First-principles data

* Pd₄AgHg₃ (201) surface (space group P4/mmm, No. 123): r2SCAN adsorption energy of H by r2SCAN -0.40 eV, adsorption energy of S by r2SCAN -0.78 eV, adsorption energy of H less that of S by r2SCAN 0.38 eV
* Tl₃ZnCl₅ (111) surface (space group I4/mcm, No. 140): r2SCAN+rVV10 surface energy 0.29 J/m2
* ScHf₃C₄ (001) surface (space group P2/m, No. 10): r2SCAN work function 4.55 eV
* Si₃(BO₃)₄ (space group I4̄3d, No. 220): r2SCAN bulk modulus 25 GPa
* K₃Sr₅Ge₄Ta₄O₂₄ (space group R3̄m, No. 166): r2SCAN net moment 0.00 μB/atom
* IrSnAs (space group Pmn21): r2SCAN+rVV10 density 11.15 g/cm³, energy above competing phases 76 meV/atom, cohesive energy 5.07 eV/atom
* Zn₄PS₂Br (space group Pmn2₁, No. 31): r2SCAN energy of formation -0.76 eV/atom
* Y₂Pd₆B (213̄1) surface (space group R3̄m, No. 166): PBEsol surface energy 1.63 J/m2
* Ta27Fe24Si (space group R-3m): r2SCAN largest atomic moment 2.28 μB, magnetisation 0.00 T, size of the spin polarisation at Fermi level 0.00 %, lead of parallel spins over the best other order -32 meV per magnetic atom
* MgBe3TeSe3 (space group Pmn21): r2SCAN volume 20.6 Å³/atom
* Zn₁₂Sn₅Si₇N₂₄ (space group P1, No. 1): r2SCAN+rVV10 shear modulus 96 GPa, Young's modulus 246 GPa
* Mg₁₅BeO₁₆ (space group Cm, No. 8): r2SCAN0 density 3.61 g/cm³, energy above competing phases 53 meV/atom
* CdBeTe₂ (space group Pca2₁, No. 29), antimony incorporated on the tellurium sublattice: r2SCAN+rVV10, against HSE06's band edges defect's deepest level, from the nearer band edge 0.60 eV, defect's acceptor level, above the valence-band top 0.60 eV, defect's classical barrier to capture 4.30 eV, peak energy of the acceptor's emission 1.90 eV
* EuYRh₆B₄ (space group Pmmm, No. 47): r2SCAN energy of formation -0.71 eV/atom
* Lu2S3 (space group Fddd): r2SCAN density 6.16 g/cm³, energy above competing phases -65 meV/atom, cohesive energy 5.83 eV/atom; vs observed: Lu2S3 (rhombohedral, R-3c): density 6.26 g/cm³ (298 K)
* Er6Mg23H (space group Fm-3m), no spin: r2SCAN density 3.71 g/cm³, states at Fermi level 0.643 per eV per atom
* Sr₄AcAsSe₄ (201̄) surface (space group P2₁/m, No. 11): r2SCAN+rVV10 surface energy 0.62 J/m2
* Cs3RbRa4Bi4Te4O24 (space group P-42m): r2SCAN shear modulus 61 GPa, Young's modulus 152 GPa
* Zr₅Ir₃Au₇ (001) surface (space group Cm, No. 8): RPBE adsorption energy of whole CO in RPBE -1.67 eV
* Pd₅PtTe₄ (space group C2, No. 5): PBEsol shear modulus 36 GPa, Young's modulus 96 GPa
* ordered Hf₀.₂₅Ti₀.₇₅C (space group R3̄m, No. 166): PBEsol bulk modulus 260 GPa
* Ag₇ZnMnGa₇O₈S₈ (space group P1, No. 1): r2SCAN shear modulus 20 GPa, Young's modulus 55 GPa
* Hf₂B₂O₇ (space group P4₁2₁2, No. 92): r2SCAN calculated least direct gap 4.71 eV
* Ti₃IrO (100) surface (space group Pnma, No. 62): r2SCAN surface energy 2.01 J/m2